First-principles data

W in Pm$\bar{3}$n, no. 223, gold impurity atoms dissolved by PBEsol on r2SCAN geometries (remark: the same calculation in r2SCAN missed its lab check on differences between solutes) → equilibrium activation energy of diffusion by vacancies, from its most stable site 6.66 eV
Ag in Fm-3m, dissolved Al by PBEsol on r2SCAN geometries (remark: the same calculation in r2SCAN missed its lab check on differences between solutes) → equilibrium activation energy of diffusion by vacancies, from its most stable site 1.62 eV
Ru in P6$_3$/mmc, no. 194, yttrium impurity atoms dissolved by optB86b-vdW on r2SCAN geometries (remark: the same calculation in r2SCAN missed its lab check on differences between solutes) → equilibrium activation energy of diffusion by vacancies, from its most stable site 4.34 eV
Os in P6$_3$/mmc, no. 194, tin impurity atoms dissolved by PBEsol on r2SCAN geometries (remark: the same calculation in r2SCAN missed its lab check on differences between solutes) → equilibrium activation energy of diffusion by vacancies, from its most stable site 6.06 eV
Hf in P6$_3$/mmc, no. 194, sodium impurity atoms dissolved by PBEsol on r2SCAN geometries (remark: the same calculation in r2SCAN missed its lab check on differences between solutes) → equilibrium activation energy of diffusion by vacancies, from its most stable site 3.19 eV
Ir in Fm$\bar{3}$m, no. 225, cadmium impurity atoms dissolved by optB86b-vdW on r2SCAN geometries (remark: the same calculation in r2SCAN missed its lab check on differences between solutes) → equilibrium activation energy of diffusion by vacancies, from its most stable site 4.02 eV
Au in Fm-3m, dissolved La by optB86b-vdW on r2SCAN geometries (remark: the same calculation in r2SCAN missed its lab check on differences between solutes) → equilibrium activation energy of diffusion by vacancies, from its most stable site 0.67 eV
Re in P6$_3$/mmc, no. 194, manganese impurity atoms dissolved by PBEsol on r2SCAN geometries (remark: the same calculation in r2SCAN missed its lab check on differences between solutes) → equilibrium activation energy of diffusion by vacancies, from its most stable site 5.03 eV
Ta in Im$\bar{3}$m, no. 229, iridium impurity atoms dissolved by PBEsol on r2SCAN geometries (remark: the same calculation in r2SCAN missed its lab check on differences between solutes) → equilibrium activation energy of diffusion by vacancies, from its most stable site 5.02 eV
Mo in Im$\bar{3}$m, no. 229, iridium impurity atoms dissolved by r2SCAN (remark: this method missed its lab check on differences between solutes) → equilibrium activation energy of diffusion by vacancies, from its most stable site 3.79 eV